## amorphous InGaZnO4 of low density (5.24 g/cm³), Zn atom (bonded to 4 O at 1.92 to 2.16 Å), defect-free, quenched sample 8
LAK on r2SCAN geometries results
remark: such values missed their lab check; a learned potential made the glass; the sign means little, as η is near 1
quadrupole coupling C_Q of ⁶⁷Zn: -19.9 MHz

## amorphous In-Ga-Zn oxide (In:Ga:Zn = 2:1:1), Zn atom (bonded to 3 O; to 4 O without the defect; 3.80 Å from the defect) at an O vacancy holding two H (charge +2; as one H on metal and a hydroxyl; the missing O was bonded to 2 In and 2 Zn; nearest metals Zn at 1.9 Å, In at 2.2 Å, In at 2.2 Å, Zn at 2.6 Å and Zn at 3.5 Å)
DFT-r2SCAN results
remark: such values missed their lab check; a learned potential made the glass
quadrupole coupling C_Q of ⁶⁷Zn: 51.5 MHz
field-gradient asymmetry η: 0.55

## a-InGaZnO (In:Ga:Zn = 1:1:4), Zn atom (bonded to 4 O; 3.20 Å from the defect) at an O vacancy (charge +2; the missing O was bonded to 2 In, 1 Ga and 1 Zn; nearest metals In at 1.9 Å, Zn at 2.0 Å, Ga at 2.4 Å, In at 2.6 Å and Zn at 3.2 Å)
LAK on r2SCAN geometries results
remark: such values missed their lab check; a learned potential made the glass
quadrupole coupling C_Q of ⁶⁷Zn: 31.8 MHz

## amorphous Ga-Zn-O with Ga:Zn = 1:5, Zn atom (bonded to 4 O at 1.88 to 2.08 Å), defect-free quenched configuration #2
LAK on r2SCAN geometries results
remark: such values missed their lab check; a learned potential made the glass
quadrupole coupling C_Q of ⁶⁷Zn: 31.4 MHz

## amorphous In-Zn oxide (In:Zn = 1:3), Zn atom (bonded to 5 O; 3.90 Å from the defect) at an O vacancy (charge 0; the missing O was bonded to 1 In and 3 Zn; nearest metals Zn at 1.6 Å, Zn at 1.8 Å, In at 1.9 Å, Zn at 3.1 Å and Zn at 3.2 Å)
LAK on r2SCAN geometries results
remark: such values missed their lab check; a learned potential made the glass; it may ionize in a larger cell
quadrupole coupling C_Q of ⁶⁷Zn: -17.0 MHz

## a-InGaZnO (In:Ga:Zn = 5:1:3), Zn atom (bonded to 4 O; 3.56 Å from the defect) at interstitial H (charge -1; as H on metal; nearest metals In at 1.8 Å, Zn at 1.9 Å, In at 2.7 Å, Zn at 2.8 Å and Zn at 3.6 Å)
HSE06 on r2SCAN geometries results
remark: such values missed their lab check; a learned potential made the glass; usually not the lowest form at this charge
quadrupole coupling C_Q of ⁶⁷Zn: -21.3 MHz

## a-InGaZnO (In:Ga:Zn = 4:2:3), Zn atom (bonded to 4 O at 1.90 to 2.05 Å), defect-free quenched configuration #1
DFT-r2SCAN results
remark: such values missed their lab check; a learned potential made the glass
quadrupole coupling C_Q of ⁶⁷Zn: 22.8 MHz
field-gradient asymmetry η: 0.79

## a-InGaZnO (In:Ga:Zn = 2:3:1), Zn atom (bonded to 4 O at 1.92 to 2.22 Å), defect-free quenched configuration #2
r2SCAN with semicore states results
remark: such values missed their lab check; a learned potential made the glass
quadrupole coupling C_Q of ⁶⁷Zn: 33.2 MHz

## a-InGaZnO (In:Ga:Zn = 1:3:6), Zn atom (bonded to 4 O; 2.45 Å from the defect) at interstitial H (charge +1; as a hydroxyl; nearest metals Zn at 2.4 Å, Zn at 2.5 Å, Zn at 2.5 Å, Zn at 2.6 Å and Ga at 2.8 Å)
HSE06 on r2SCAN geometries results
remark: such values missed their lab check; a learned potential made the glass
quadrupole coupling C_Q of ⁶⁷Zn: 20.4 MHz

## a-InGaZnO (In:Ga:Zn = 3:1:2), Zn atom (bonded to 5 O at 2.04 to 2.22 Å), defect-free quenched configuration #6
DFT-r2SCAN results
remark: such values missed their lab check; a learned potential made the glass
quadrupole coupling C_Q of ⁶⁷Zn: -6.7 MHz
field-gradient asymmetry η: 0.86

## amorphous Ga-Zn-O with Ga:Zn = 1:2, Zn atom (bonded to 4 O; 3.59 Å from the defect) at an O vacancy holding two H (charge +2; as one H on metal and a hydroxyl; the missing O was bonded to 1 Ga and 3 Zn; nearest metals Ga at 1.9 Å, Zn at 1.9 Å, Zn at 2.1 Å, Zn at 2.8 Å and Zn at 3.3 Å)
HSE06 on r2SCAN geometries results
remark: such values missed their lab check; a learned potential made the glass
quadrupole coupling C_Q of ⁶⁷Zn: 28.2 MHz

## amorphous In-Ga-Zn oxide (In:Ga:Zn = 1:2:1), Zn atom (bonded to 5 O; to 4 O without the defect; 3.90 Å from the defect) at an O vacancy holding one H (charge -1; as H on metal; the missing O was bonded to 1 In, 2 Ga and 1 Zn; nearest metals Zn at 1.8 Å, In at 2.2 Å, Ga at 2.4 Å, Ga at 3.1 Å and Zn at 3.4 Å)
DFT-r2SCAN results
remark: such values missed their lab check; a learned potential made the glass; it may ionize in a larger cell; metals trap two of the electrons, and in HSE06 such forms are almost never as stable as charge +1
quadrupole coupling C_Q of ⁶⁷Zn: 21.7 MHz
field-gradient asymmetry η: 0.40

## amorphous In-Zn-O with In:Zn = 1:1, Zn atom (bonded to 4 O at 1.98 to 2.16 Å), defect-free quenched configuration #3
r2SCAN with semicore states results
remark: such values missed their lab check; a learned potential made the glass
quadrupole coupling C_Q of ⁶⁷Zn: 13.7 MHz

## a-InGaZnO (In:Ga:Zn = 2:1:2), Zn atom (bonded to 5 O; 2.37 Å from the defect) at interstitial H (charge +1; as a hydroxyl; nearest metals Ga at 2.3 Å, Zn at 2.4 Å, Ga at 2.5 Å, Ga at 2.9 Å and In at 3.3 Å)
HSE06 on r2SCAN geometries results
remark: such values missed their lab check; a learned potential made the glass; includes a lasting rearrangement of the glass
quadrupole coupling C_Q of ⁶⁷Zn: -11.0 MHz

## amorphous In-Ga-Zn oxide (In:Ga:Zn = 1:3:2), Zn atom (bonded to 4 O; 3.48 Å from the defect) (the lower in coupling of 2 such) at an O vacancy (charge 0; the missing O was bonded to 3 Ga; nearest metals Ga at 1.4 Å, Ga at 1.7 Å, Ga at 1.9 Å, Zn at 3.5 Å and Zn at 3.5 Å)
HSE06 on r2SCAN geometries results
remark: such values missed their lab check; a learned potential made the glass
quadrupole coupling C_Q of ⁶⁷Zn: 7.8 MHz

## amorphous Ga-Zn-O with Ga:Zn = 1:1, Zn atom (bonded to 4 O at 1.87 to 2.07 Å), defect-free quenched configuration #2
HSE06 on r2SCAN geometries results
remark: such values missed their lab check; a learned potential made the glass
quadrupole coupling C_Q of ⁶⁷Zn: -23.9 MHz

## a-InGaZnO (In:Ga:Zn = 2:2:1), Zn atom (bonded to 4 O at 1.89 to 2.16 Å), defect-free quenched configuration #6
DFT-r2SCAN results
remark: such values missed their lab check; a learned potential made the glass
quadrupole coupling C_Q of ⁶⁷Zn: 29.1 MHz
field-gradient asymmetry η: 0.69

## amorphous Ga-Zn-O with Ga:Zn = 5:1, Zn atom (bonded to 4 O at 1.86 to 2.06 Å), defect-free quenched configuration #2
LAK on r2SCAN geometries results
remark: such values missed their lab check; a learned potential made the glass
quadrupole coupling C_Q of ⁶⁷Zn: 25.0 MHz

## amorphous In-Ga-Zn oxide (In:Ga:Zn = 5:1:6), Zn atom (bonded to 4 O; to 5 O without the defect; 2.31 Å from the defect) at interstitial H (charge -1; as a hydroxyl; nearest metals Zn at 2.3 Å, Zn at 2.4 Å, In at 2.7 Å, In at 2.7 Å and In at 3.1 Å)
HSE06 on r2SCAN geometries results
remark: such values missed their lab check; a learned potential made the glass; metals trap two of the electrons, and in HSE06 such forms are almost never as stable as charge +1; includes a lasting rearrangement of the glass
quadrupole coupling C_Q of ⁶⁷Zn: 24.1 MHz

## a-InGaZnO (In:Ga:Zn = 2:1:3), Zn atom (neighbours O at 2.00, 2.01 and 2.08 Å; H at 1.58 Å; nearest metal Zn at 3.08 Å; 1.58 Å from the defect) at interstitial H (charge -1; as H on metal; nearest metals Zn at 1.6 Å, Zn at 1.9 Å, Zn at 2.8 Å, Zn at 3.0 Å and In at 3.1 Å)
DFT-r2SCAN results
remark: such values missed their lab check; a learned potential made the glass; the structure isn't a minimum in HSE06; usually not the lowest form at this charge; the sign means little, as η is near 1
quadrupole coupling C_Q of ⁶⁷Zn: 16.0 MHz
field-gradient asymmetry η: 0.93

## amorphous In-Ga-Zn oxide (In:Ga:Zn = 1:1:2), Zn atom (bonded to 4 O; 2.74 Å from the defect) at interstitial H (charge -1; as H on metal; nearest metals Zn at 1.7 Å, Zn at 1.9 Å, In at 2.2 Å, Zn at 2.7 Å and Ga at 3.5 Å)
HSE06 on r2SCAN geometries results
remark: such values missed their lab check; a learned potential made the glass; usually not the lowest form at this charge
quadrupole coupling C_Q of ⁶⁷Zn: 24.9 MHz